crystal & symmetry & theory & permittivity at 633 nm (ε1) & permittivity at 633 nm (ε2) \\
\hline
BaAu5Ga3 & Cmcm & DFT-r2SCAN & -11 & 17 \\
Fe$_{6}$Ge$_{6}$Mn & P6/mmm, No. 191 & DFT-r2SCAN & -1.8 & 18 \\
ordered VW$_{1.5}$Mo$_{0.5}$ & C2/m, No. 12 & DFT-r2SCAN & -1.3 & 26 \\
ordered Hf$_{0.5}$Zr$_{0.5}$Al & P4/mmm, No. 123 & DFT-r2SCAN & 1.1 & 16 \\
BCaCo & P4/nmm, No. 129 & r2SCAN+rVV10 & 0.40 & 9.6 \\
Ag$_{3}$Al$_{2}$Zn$_{3}$ & C2/m, No. 12 & DFT-r2SCAN & -14 & 27 \\
CrMgNO & P4/mmm, No. 123 & DFT-r2SCAN & 9.9 & 2.0 \\
CuLa$_{3}$Ni$_{8}$ & R3m, No. 160 & DFT-r2SCAN & 0.62 & 23 \\
Mg$_{4}$PdSn$_{2}$ & Cmmm, No. 65 & DFT-r2SCAN & -2.8 & 17 \\
AlAuC$_{2}$Hf$_{4}$ & P$\bar{6}$m2, No. 187 & DFT-r2SCAN & 0.79 & 12 \\
ordered Sr$_{0.5}$Ca$_{0.5}$Cu$_{5}$ & Pmmm, No. 47 & DFT-r2SCAN & -8.4 & 9.5 \\
Al$_{4}$Ca$_{2}$NiPt$_{3}$ & P$\bar{4}$m2, No. 115 & DFT-r2SCAN & -10 & 13 \\